| Compound | Space group | Case | Functional | Remark | Result |
|---|---|---|---|---|---|
| Y-Cu-Al-Ga compound YCu<sub>2</sub>AlGa | #107 | pressure: 5 GPa | DFT (LDA) | - | electronic DOS in a window of about ±0.2 eV centered on the Fermi energy 0.512 states/eV per atom |
| Zr2NbSb | P4/mmm | - | DFT (r2SCAN) | - | electronic DOS in a window of about ±0.2 eV centered on the Fermi energy 0.557 states/eV per atom; mean carrier speed at the Fermi energy 4.256 10⁵ m/s |
| Pd5PbAs | P4/mmm | on the lattice of Pd5PbP | hybrid DFT (HSE06) | - | electronic DOS in a window of about ±0.2 eV centered on the Fermi energy 0.266 states/eV per atom |
| SrMoPO<sub>2</sub> | #123 | pressure: 8 GPa | MS-B86bl | - | electronic DOS in a window of about ±0.2 eV centered on the Fermi energy 0.299 states/eV per atom |
| V-Ag compound V<sub>3</sub>Ag | #221 | - | DFT-PBEsol | - | electronic DOS in a window of about ±0.2 eV centered on the Fermi energy 1.640 states/eV per atom; mean carrier speed at the Fermi energy 2.423 10⁵ m/s |
| Ni-Cu-Al compound NiCuAl | #74 | pressure: 6 GPa | r2SCAN-L | - | electronic DOS in a window of about ±0.2 eV centered on the Fermi energy 0.497 states/eV per atom |
| niobium molybdenum arsenide (Nb<sub>2</sub>MoAs<sub>6</sub>) | #21 | - | DFT-PBEsol | - | electronic DOS in a window of about ±0.2 eV centered on the Fermi energy 0.452 states/eV per atom |
| palladium boride (Pd<sub>2</sub>B) | #58 | biaxially strained by +2.25% in the (001) plane, cell otherwise fixed | DFT (r2SCAN) | - | electronic DOS in a window of about ±0.2 eV centered on the Fermi energy 0.284 states/eV per atom; total energy per atom referenced to zero strain 15.03 meV per atom; direction-averaged in-plane stress σ<sub>ip</sub> (positive for tension) 7.942 GPa |
| Ta-Mo-Ru-Ni compound TaMoRuNi<sub>5</sub> | #25 | - | BLYP | - | electronic DOS in a window of about ±0.2 eV centered on the Fermi energy 1.165 states/eV per atom |
| Au-In-Bi compound Au<sub>2</sub>InBi<sub>2</sub> | #11 | - | rMS-RPBEl | doubtful | electronic DOS in a window of about ±0.2 eV centered on the Fermi energy 0.349 states/eV per atom |
| Ta4N5 | I4/m | -3% uniaxial strain along [100] | DFT (r2SCAN) | - | electronic DOS in a window of about ±0.2 eV centered on the Fermi energy 0.156 states/eV per atom; total energy per atom referenced to zero strain 17.41 meV per atom; longitudinal stress in uniaxial tension (+) or compression (−) -16.88 GPa |
| Fe-Co-Ni-Pd compound FeCo<sub>4</sub>Ni<sub>2</sub>Pd | #6 | - | DFT (LDA) | - | electronic DOS in a window of about ±0.2 eV centered on the Fermi energy 1.085 states/eV per atom; degree of spin polarisation around E<sub>F</sub> -70.45 %; largest atomic spin magnetic moment 2.619 Bohr magnetons |
| gold copper phosphide (AuCu<sub>5</sub>P) | #123 | - | DFT (r2SCAN) | - | electronic DOS in a window of about ±0.2 eV centered on the Fermi energy 0.356 states/eV per atom |
| Ag-Cu-Au-Sn compound AgCuAu<sub>2</sub>Sn<sub>2</sub> | #71 | ε_[100] = +2%, uniaxial | SCAN | - | electronic DOS in a window of about ±0.2 eV centered on the Fermi energy 0.310 states/eV per atom |
| MoPtSe3Te | Cm | at 1.5 GPa | vdW-DF-C09 | - | electronic DOS in a window of about ±0.2 eV centered on the Fermi energy 0.673 states/eV per atom |
| Cr-Co compound Cr<sub>3</sub>Co | #223 | - | DFT (r2SCAN) | - | electronic DOS in a window of about ±0.2 eV centered on the Fermi energy 0.815 states/eV per atom; degree of spin polarisation around E<sub>F</sub> 7.55 %; largest atomic spin magnetic moment 1.469 Bohr magnetons |
| hafnium niobium germanide (HfNbGe<sub>2</sub>) | #187 | pressure: 5 GPa | WC | - | electronic DOS in a window of about ±0.2 eV centered on the Fermi energy 0.519 states/eV per atom; mean carrier speed at the Fermi energy 5.180 10⁵ m/s |
| Ta-Rh compound Ta<sub>5</sub>Rh | #65 | ε_[100] = +2%, uniaxial | DFT (LDA) | doubtful: the average over energy may be far from the value at the Fermi level itself, and can even change the other way | electronic DOS in a window of about ±0.2 eV centered on the Fermi energy 0.719 states/eV per atom |
| blue gold (AuIn<sub>2</sub>) | - | ε_[111] = +0.75%, uniaxial | r2SCAN+SOC | - | electronic DOS in a window of about ±0.2 eV centered on the Fermi energy 0.327 states/eV per atom; mean carrier speed at the Fermi energy 11.52 10⁵ m/s; total energy per atom referenced to zero strain 0.043 meV per atom; longitudinal stress in uniaxial tension (+) or compression (−) 0.308 GPa |
| Fe5Pt4Pd | Pmmm | at 12 GPa | AM05 | - | electronic DOS in a window of about ±0.2 eV centered on the Fermi energy 0.625 states/eV per atom; degree of spin polarisation around E<sub>F</sub> -35.16 %; largest atomic spin magnetic moment 2.795 Bohr magnetons |
| nickel indium tin antimonide (Ni<sub>4</sub>InSn<sub>2</sub>Sb) | #139 | - | DFT (LDA) | - | electronic DOS in a window of about ±0.2 eV centered on the Fermi energy 0.614 states/eV per atom |
| Mn-Au-Cu compound MnAu<sub>3</sub>Cu | #15 | - | DFT (r2SCAN) | - | electronic DOS in a window of about ±0.2 eV centered on the Fermi energy 0.319 states/eV per atom; degree of spin polarisation around E<sub>F</sub> -16.73 %; largest atomic spin magnetic moment 4.285 Bohr magnetons |
| ordered Hf<sub>0.5</sub>Zr<sub>1.5</sub>MoGe<sub>2</sub> | #38 | - | DFT (LDA) | - | electronic DOS in a window of about ±0.2 eV centered on the Fermi energy 0.339 states/eV per atom |
| ordered In<sub>0.5</sub>Al<sub>0.5</sub>P<sub>0.25</sub>As<sub>0.75</sub> | #65 | - | mBEEF | - | electronic DOS in a window of about ±0.2 eV centered on the Fermi energy 0.435 states/eV per atom |